First-principles data

Sr2Au3AlGe4 (space group P-4m2, #115), +0.8% uniaxial strain along [001]; MS-B86bl; density of states within about 0.2 eV of the Fermi level 0.297 states/eV per atom
Li2AgF3 (space group P-3m1), at 4.5 GPa; EV93 (remark: doubtful); hole mass (harmonic mean over directions) 2.993 m_e
CaMgCd2Al2 (space group P-3m1), on the lattice of CaMgZn2Al2; TM; density of states within about 0.2 eV of the Fermi level 0.346 states/eV per atom
MnRe2O8 (space group P-3m1, #164), +1.5% biaxial strain in the (0001) plane, other dimensions held; PBEsol+DMFT (remark: not the ground state); largest lasting moment of a d shell in the paramagnet 4.770 μB; largest instantaneous moment of a d shell 4.794 μB
akimotoite (MgSiO3) (space group R-3, #148); TASK; median energy of the optical transitions 16.41 eV
Re7Fe (space group Fm-3m, #225); MACE-MPA-0 (machine-learned potential); bulk modulus 304 GPa
Sn3Ge12Pb (space group P3m1, #156), -1% uniaxial strain along [11-20]; PET-OMat-S (machine-learned potential); energy relative to the unstrained cell 0.711 meV/atom; uniaxial stress, positive in tension -0.787 GPa
Sc2Ge3S3Te3 (space group R3m, #160); r²SCAN+rVV10; volume 25.0 Å³/atom
La2Pd4Pt2Al (space group C2/m, #12), +3.6% uniaxial strain along [001]; CHGNet 0.3.0 (machine-learned potential); volume 19.6 Å³/atom
CuInSe2 (space group R-3m, #166), +1.5% biaxial strain in the (0001) plane; HSE; density of states within about 0.2 eV of the Fermi level 0.234 states/eV per atom; mean Fermi velocity 3.713 10⁵ m/s; energy relative to the unstrained cell 3.589 meV/atom; mean in-plane stress, positive in tension 1.890 GPa
C4H8I4Sn (space group P-421c), +1.5% biaxial strain in the (110) plane; HSE06+D3; calculated smallest direct gap 4.241 eV
PtPd2Zn6 (space group C2/m, #12), -2.25% biaxial strain in the (001) plane, other dimensions held; HISS; density of states within about 0.2 eV of the Fermi level 0.196 states/eV per atom; energy relative to the unstrained cell 14.33 meV/atom; mean in-plane stress, positive in tension -7.615 GPa
Cu4In3Bi (space group Cm, #8); GGA-PBEsol; volume 18.8 Å³/atom
InAlNSb (space group P3m1); r²SCAN; density of states within about 0.2 eV of the Fermi level 0.190 states/eV per atom
GdScO3 (space group P6_3/mmc, #194); r²SCAN; largest spin moment on one atom 6.743 μB
MnFe3PdNi3 (space group Imm2); GGA-PBEsol; net magnetic moment 1.60 μB/atom
MgHg2Zn3Se6 (space group Pmm2), at 2 GPa; GGA-PBEsol; calculated band gap 0.46 eV
AlFeO3 (space group R-3c); rigid-ion Morse (force field) (remark: without LO-TO splitting); highest zone-center phonon frequency 834 cm-1
CeYAg4In2 (space group P4/mmm, #123); MACE-MPA-0 (machine-learned potential); formation energy -0.33 eV/atom
Zr2AuAl (space group I4/mmm); MACE-MPA-0 (machine-learned potential); formation energy -0.49 eV/atom
Hf3Cr2C2N3 (space group R3m); optB88-vdW; density of states within about 0.2 eV of the Fermi level 0.432 states/eV per atom; spin polarisation near the Fermi level 40.22 %; largest spin moment on one atom 1.913 μB
K2HgSiTe4 (space group I-42m, #121), +1.5% uniaxial strain along [001]; PBE0; volume 34.2 Å³/atom
C14 TiCr2 (space group P63/mmc), -1.5% biaxial strain in the (10-10) plane; r²SCAN; lattice constant c 7.668 Å; density 6.452 g/cm³; mean distance to the nearest neighbour 2.492 Å; shortest distance from Ti to its first shell of neighbours 2.741 Å; longest distance from Ti to its first shell of neighbours 2.983 Å; strain normal to the (10-10) plane 1.387 %; vs expt.: unstrained TiCr2 (C14, P63/mmc): c = 7.927 Å
Lu9Al3O2 (space group P-3m1, #164); WC; density of states within about 0.4 eV of the Fermi level 0.695 states/eV per atom